Calculations on MoN₂Ti (space group #166) with PET-OMAD-S (machine-learned potential) yield a lowest optical phonon at the zone centre (negative if imaginary) of -72.68 cm⁻¹.
With PBEsol, we obtain for Ag₃Cu₂NiSn₂ (space group #160) (under 4 GPa pressure) a lattice constant a of 4.428 Å, a lattice constant c of 21.83 Å, a density of 10.04 g/cm³, a mean distance to the nearest neighbour of 2.648 Å, a shortest distance from Ag to its first shell of neighbours of 2.640 Å and a longest distance from Ag to its first shell of neighbours of 3.241 Å.